| formula | symmetry | method | result |
|---|---|---|---|
| CsYCuBr5 | C2/c | r2SCAN+rVV10 shifted to the HSE06 gap | long-wavelength refractive index 1.83; electronic dielectric constant 3.34; 589 nm refractive index 1.88; optical anisotropy Δn in the long-wavelength limit 0.045; optical birefringence at 589 nm 0.057; Abbe number (ν$_{d}$) 22 |
| Sn$_{2}$OF$_{2}$ | C2/m | r2SCAN+rVV10 shifted to the HSE06 gap | long-wavelength refractive index 2.13; electronic dielectric constant 4.55; 589 nm refractive index 2.26; optical anisotropy Δn in the long-wavelength limit 0.034; optical birefringence at 589 nm 0.043; Abbe number (ν$_{d}$) 11 |
| CaVBr4 | C2/m | r2SCAN+U+rVV10 shifted to the HSE06 gap | long-wavelength refractive index 1.85; electronic dielectric constant 3.42; 589 nm refractive index 1.89; optical anisotropy Δn in the long-wavelength limit 0.047; optical birefringence at 589 nm 0.052; Abbe number (ν$_{d}$) 34 |
| Tl2Rh2NpS6 | C2/m | r2SCAN shifted to the HSE06 gap | long-wavelength refractive index 3.17; electronic dielectric constant 10.1; 589 nm refractive index 3.82; optical anisotropy Δn in the long-wavelength limit 0.049; optical birefringence at 589 nm 0.234; direct optical absorption onset E$_{onset}$ at 1 μm⁻¹ 1.73 eV |